CsK2Sb [Fm-3m], -1% biaxial strain in the (001) plane by AM05 -> ΔE vs. the undeformed cell 0.572 meV per atom, mean in-plane stress (negative in compression) -0.214 GPa
indium aluminum arsenide In6AlAs7 [#160] by DFT (LDA) (remark: doubtful: it includes the strain energy of another functional's geometry) -> ΔHf -0.2 eV/atom
Al4Ga4P3As4Sb [#6] by DFT-HSE06 -> density 4.123 g/cc, ⟨dNN⟩ 2.415 Å, a 6.935 Å, length of lattice vector b 4.002 Å, lattice parameter c 13.28 Å, conventional unit-cell parameter β 100.1 degrees
HfSiC2 [#160] by SevenNet-0 (machine-learned potential) (remark: doubtful: the cell is unstable against strain in DFT) -> bulk modulus B0 185 GPa
B4N3P [#8], under biaxial strain of -1.5% in the (001) plane by PBEsol on HSE06 bands + SOC -> electron mobility averaged over all directions at 300 K 499.1 cm²/Vs, electron mobility μn (avg. in strained plane, T = 300 K) 453.2 cm²/Vs, out-of-plane component of the electron mobility μn under in-plane strain (300 K) 590.8 cm²/Vs, hole mobility μh at 300 K (averaged over directions) 412.7 cm²/Vs, hole mobility at 300 K averaged over directions in the strained plane 495.2 cm²/Vs, hole mobility perpendicular to the strained plane at 300 K 247.6 cm²/Vs
Sr9P5N [#8] by BLYP (remark: doubtful: it includes the strain energy of another functional's geometry) -> ΔHf -1.2 eV/atom
Rh2Pd3 [I4/mmm] by PET-OMat-S (machine-learned potential) (remark: without LO-TO splitting) -> highest phonon wavenumber at q = 0 (without LO–TO splitting) 214 cm⁻¹
CaMgSe2 [R3m] by DFT-HSE06 -> CBM effective mass 0.70 m_0
intermetallic Rh4Sn3Pb5 [#215] by DFT-r2SCAN -> average volume per atom 23 Å³ per atom
aluminum niobium oxide AlNbO4 [#216] by DFT-PBEsol -> bulk modulus B0 96 GPa
intermetallic AuAl [#198] by DFT-HSE06 -> average volume per atom 17 Å³ per atom
calcium magnesium telluride Ca4MgTe5 [#71], under biaxial strain of +2% in the (001) plane by DFT-r2SCAN -> longest Mg bond length in the first coordination shell 3.228 Å, strain along the (001) plane normal -1.181 %
intermetallic BaSr [#59] by HSE12s -> density of states within about 0.2 eV of the Fermi energy 1.182 states/eV per atom, Fermi-surface average of vF 2.124 10⁵ m/s
intermetallic Ta3Mo3Pt2 [#155] by WC -> ΔHf -0.3 eV/atom
Ta2NbAsB2 [#38], using the Ta2NbAsP2 cell parameters by DFT-HSE06 -> softest optical mode frequency at q = 0 (negative if unstable) -148.7 cm⁻¹
intermetallic Ag5Sn [#5] by DFT-r2SCAN -> ΔHf 0.0 eV/atom